Simulation summary

compound; symmetry; case; theory; minimum principal value of the onsite force-constant tensor Φii of the arsenic atom [eV/Å²]; As self-force constant in the principal direction of intermediate stiffness [eV/Å²]; on-site spring constant k_max of arsenic in the direction of greatest stiffness [eV/Å²]
wurtzite AlN; P63mc; As on Al's site, charge -1, 1 unpaired electron; r2SCAN meta-GGA; 9.6; 13.9; 15.2